## GdSF in P4/nmm, tetragonal
r²SCAN+rVV10 results
net magnetic moment: 2.33 μB per atom

## Ni2Pd4CuZn in P4/mmm
r2SCAN meta-GGA results
net magnetic moment: 0.00 μB per atom